Computed values

| Formula | System | Method | Remark | Charge state of lowest formation energy for EF from Ev to Ec of 4H-SiC [e] |
|---|---|---|---|---|
| Si dangling bond (backed by three C) with added NH2 near the interface of nitrided SiO2 on the polar faces of 4H-SiC | d = 0.7 Å into 4H-SiC, interface 1, 4H-SiC (0001) (Si face)/nitrided SiO2 | TASK | one site in one model; shallow levels aren't counted; a lower structure may be missing; its depth differs with its charge | 0.00 |